Simulation summary

When DyNiCuSi2 (space group P4/nmm) is calculated with r²SCAN, the density is 7.51 g/cm³, the energy above competing phases is -3 meV/atom and the states at Fermi level is 0.37 per eV per atom.
We ran r²SCAN+rVV10 on Ag3Sr6TlTe14(10-12) surface (space group P63/mcm) and found that its surface energy is 0.5 J/m².
We ran r²SCAN+rVV10 on the (110) surface of Si2ON2 (space group Cmc21) and found that its ionization energy is 6.9 eV.
When MoWSe4 (space group Pmma) is calculated with rev-vdW-DF2, the formation energy is -0.6 eV per atom.